PBE predicts that B substituting for Ga (site 1 of 2) in GaAl2N3 [R3] (1 in 8) has a unit-cell edge length a of 5.421 Å, a unit-cell parameter c of 15.18 Å, a doped-site bond distance d<sub>avg</sub>, averaged over the 4 nearest neighbours of 1.668 Å and a volume change per atom of -2.508 %.
r2SCAN gives Co<sub>Pd</sub> (site 1 of 2) in Ni<sub>4</sub>Pd<sub>3</sub>Ge<sub>4</sub>Si [Fmm2] (substitution level 1/6) a unit-cell edge length a of 7.406 Å, a b lattice parameter of 7.407 Å, a unit-cell parameter c of 11.82 Å, a doped-site bond distance d<sub>avg</sub>, averaged over the 9 nearest neighbours of 2.632 Å and a volume change per atom of -1.650 %.